First-principles data

We ran r²SCAN + spin-orbit coupling on SnK2SeS (P2_1/m, No. 11) and found that its spin splitting of the valence band is 0.00 meV, its VB spin-splitting coefficient α is 0.00 eV Å, its energy separation of the spin-split conduction bands is 0.00 meV and its spin-splitting parameter α of the conduction band is 0.00 eV Å.
We ran r²SCAN + spin-orbit coupling on K3B6O10Br (R3m, No. 160) and found that its spin splitting of the valence band is 20 meV, its VB spin-splitting coefficient α is 0.12 eV Å and its energy separation of the spin-split conduction bands is 0.00 meV.
We ran r²SCAN + spin-orbit coupling on LiTlSrO3 (P21/m) and found that its spin splitting of the valence band is 0.00 meV, its VB spin-splitting coefficient α is 0.00 eV Å, its energy separation of the spin-split conduction bands is 0.00 meV and its spin-splitting parameter α of the conduction band is 0.00 eV Å.
When YAgO2 (R-3m) is calculated with r²SCAN + spin-orbit coupling, the spin splitting of the valence band is 0.00 meV, the VB spin-splitting coefficient α is 0.00 eV Å, the energy separation of the spin-split conduction bands is 0.00 meV and the spin-splitting parameter α of the conduction band is 0.00 eV Å.